First-principles data

With HSE06 (CP2K, on relaxed structures, auxiliary basis: admm-tz2p, cutoff ry: 1200, spin orbit: False), we obtain for Ge hopping along Si³⁺-O-Si⁴⁺ at a Si(110)/SiO2 interface, model D (across 28: Si-O-Si 158°) an energy change ΔE of the diffusion jump of -0.190 eV.
With r2SCAN (CP2K, relaxed, arrangements: 6, cutoff ry: 1400, force limit: 0.015, mesh: 1, spin orbit: False), we obtain for a-SiO2 model B, Se migration path Si(4+)-O-Al (Si(4+) replaced by Al, across #1, Si-O-Si 114 deg, strain -2.1%, charge -1) an energy change ΔE of the diffusion jump of -0.590 eV.
With hybrid DFT (HSE06), we obtain for oxygen diffusion via Si⁰–Si²⁺–O at the +3.0% strained Si(001)/SiO2 interface (model B, entry 30, d(Si–Si) = 2.37 Å, ∠Si–O–Si = 143°) an energy change ΔE of the diffusion jump of 5.46 eV.
Calculations on S hopping along Si⁴⁺-O-Al(for Si⁴⁺) in amorphous SiO2, model C (across 1: Si-O-Si 109°) at -2.1% strain with charge -1 with r2SCAN (CP2K, relaxed, cutoff ry: 1600, force limit: 0.015) yield an energy change ΔE of the diffusion jump of 0.170 eV.
With HSE06 (VASP, on relaxed structures, mesh: 1, relaxer: hse06), we obtain for Si diffusion along the Si⁰-Si²⁺-O path with its Si⁰ replaced by B at the SiO2/Si(110) interface (model D, entry 25, Si-Si bond length 2.35 Å, Si-O-Si bond angle 134°) an energy change ΔE of the diffusion jump of 1.45 eV.
Calculations on the tellurium hop along O–Si(IV)–AlH, with one oxygen replaced by AlH, at the interface of Si(001) with SiO2 (site 30 of model B, Si–O–Si angles of 153° and 157°) with PET-MAD (a learned potential, repeats: 2x2x1) yield an energy change ΔE of the diffusion jump of -2.44 eV.
With HSE06 (CP2K, on a learned potential's structure, auxiliary basis: admm-tz2p), we obtain for the Si migration pathway Si³⁺–O–Si⁴⁺ (across 13, θ(Si–O–Si) = 136°) in structure C of the Si(110)–SiO2 interface at strain ε = +3.2% an energy change ΔE of the diffusion jump of 0.03 eV.
Calculations on the Sb diffusion step along O-Si⁴⁺-O (site 105, θ(Si-O-Si) = 144°, 167°) in an amorphous SiO2 network with a VO defect with r2SCAN (CP2K, relaxed, mesh: 1, repeats: 2x1x1, spin orbit: False) yield an energy change ΔE of the diffusion jump of -0.770 eV.
Calculations on arsenic diffusing across Si³⁺–O–Si⁴⁺ bridge 4 (∠Si–O–Si = 119°) in amorphous SiO2 containing an oxygen vacancy and carrying a net charge of +1 with r2SCAN (VASP, relaxed, arrangements: 3) yield an energy change ΔE of the diffusion jump of 0.840 eV.
With PET-MAD (a learned potential, repeats: 2x2x1), we obtain for P diffusion via the O–Si⁴⁺–(CH2)_O path at the Si(111)/SiO2 interface (model A, site 36, ∠Si–O–Si = 159°, 132°) an energy change ΔE of the diffusion jump of -0.190 eV.
Calculations on Si hopping along Si⁴⁺-S(for O)-Si⁴⁺ in amorphous SiO2, model B (across 9: Si-O-Si 129°) at -3.9% strain with HSE06 (VASP, on a learned potential's structure) yield an energy change ΔE of the diffusion jump of -0.250 eV.
With HSE06 (CP2K, on relaxed structures, arrangements: 3), we obtain for diffusion of phosphorus via Si⁰–Si²⁺–O in Si(001)/SiO2 interface model B (entry 29, d(Si–Si) = 2.36 Å, ∠Si–O–Si = 143°) an energy change ΔE of the diffusion jump of -0.08 eV.
Calculations on Si diffusion at the SiO2/Si(001) interface via the CH2–Si⁴⁺–O path with CH2 replacing one O (model A, around 19, ∠Si–O–Si = 144° and 155°) with HSE06 (CP2K, on relaxed structures, auxiliary basis: admm-tz2p, mesh: 1) yield an energy change ΔE of the diffusion jump of 0.730 eV.